SiHI₂ adsorbed on the CH₃CH(CH₃)O-precovered, Si-terminated C54-TiSi₂(111) surface (4.4 CH₃CH(CH₃)O/nm²), supercell area of 1.36 nm² / rev-vdW-DF2 (remark: the surface itself rearranges; the layer rearranges into a higher form than its reference, and a lower one may exist; the layer has a lower arrangement that the search missed; the search may have missed a lower arrangement of the layer) / nearest-neighbour Si_ads–Ti_surf distance: 2.58 Å / nearest-neighbor distance from adsorbate Si to surface Si: 2.62 Å / largest I-Si bond length inside the adsorbate: 2.60 Å / internal Si-H bond length of the adsorbate: 1.50 Å